Calculated properties

With rev-vdW-DF2, we obtain for Rh(acac)2 adsorbed on B-precovered Rh(111) (23.5 B/nm²) (1.57 nm² cell, acac: acetylacetonate) (remark: the surface itself rearranges; the layer rearranges into a higher form than its reference, and a lower one may exist; the layer has a lower arrangement that the search missed; the search may have missed a lower arrangement of the layer) a net Bader charge on the adsorbate of -3.56 e, a work function change on adsorption of -0.96 eV and a highest harmonic wavenumber of the adsorbate of 3059 cm-1.
Calculations on AlMe3 adsorbed on a free monolayer of WSe2 (molecular adsorption, coverage 0.66 nm⁻²) with r2SCAN+rVV10 yield a net Bader charge on the adsorbate of -0.02 e and a vacuum level shift on adsorption of 0.21 eV.
Calculations on Mo(NMe2)4 adsorbed on dried amorphous SiO2, with strained, exposed Si and 1.4 free OH per nm² (molecular adsorption, coverage 0.69 nm⁻²) with r2SCAN+rVV10 (remark: the program warned about an electronic state; not fully relaxed; one small patch, and a learned potential made the glass; the surface is metastable, as it has a lower form; at best metastable, as a reacted form is lower in r2SCAN+rVV10) yield a net Bader charge on the adsorbate of -0.04 e, a vacuum level shift on adsorption of -1.61 eV and a magnitude of the adsorbate's Hirshfeld spin moment of 1.93 μB.
Calculations on CH3CO(ads) on Zn-precovered Ir(111) with an Zn areal density of 15.5 × 10^14 cm⁻² (lateral cell area: 1.03 nm²) with rev-vdW-DF2 yield a net Bader charge on the adsorbate of -0.43 e, a work function change on adsorption of -0.36 eV and a highest harmonic wavenumber of the adsorbate of 3023 cm-1.
With r2SCAN+rVV10, we obtain for aniline adsorbed on Ge(100)-(2×1), with one H on each dimer atom (molecular adsorption, coverage 0.78 nm⁻²) a net Bader charge on the adsorbate of 0.00 e and a vacuum level shift on adsorption of -0.02 eV.
Calculations on AlFI3 adsorbed at the Al-terminated γ-TiAl(110) surface with rev-vdW-DF2 yield a net Bader charge on the adsorbate of -0.88 e, a work function change on adsorption (one adsorbate per 1.37 nm²) of 0.48 eV and a highest harmonic wavenumber of the adsorbate of 574 cm-1.
With r2SCAN+rVV10, we obtain for atomic O adsorbed on clean Ag(111) (adsorbate loading of 0.87 per nm²) a net Bader charge on the adsorbate of -0.94 e, a work function change on adsorption of 0.30 eV and a magnitude of the adsorbate's Hirshfeld spin moment of 0.00 μB.
Calculations on the Al(CH3CH(CH2)CH3)F surface species on Al3Ti(110) cut so that Al forms the outermost layer with rev-vdW-DF2 yield a net Bader charge on the adsorbate of -0.58 e, a work function change on adsorption (one adsorbate per 1.4 nm²) of -0.08 eV and a highest harmonic wavenumber of the adsorbate of 3002 cm-1.
With rev-vdW-DF2, we obtain for Ta(C2H4)I4 adsorbed on Al-terminated Al3Ta(110) a net Bader charge on the adsorbate of -2.02 e, a work function change on adsorption (one adsorbate per 1.4 nm²) of 0.99 eV and a highest harmonic wavenumber of the adsorbate of 3036 cm-1.
Calculations on imidazole adsorbed on hydroxylated α-Al2O3(0001), with 15.3 bridging OH per nm² (coverage 0.73 per nm², intact) with r2SCAN+rVV10 yield a net Bader charge on the adsorbate of 0.01 e and a vacuum level shift on adsorption of 0.39 eV.
Calculations on NH3 adsorbed on a diamond (111) slab with each outermost C capped by one H (molecular adsorption, coverage 1.14 nm⁻²) with r2SCAN+rVV10 yield a net Bader charge on the adsorbate of -0.01 e and a vacuum level shift on adsorption of -0.12 eV.
Calculations on CH3CNCH2 adsorbed on the Al/Ir termination of IrAl(110) with rev-vdW-DF2 yield a net Bader charge on the adsorbate of -0.78 e, a work function change on adsorption (one adsorbate per 1.02 nm²) of -0.56 eV and a highest harmonic wavenumber of the adsorbate of 3027 cm-1.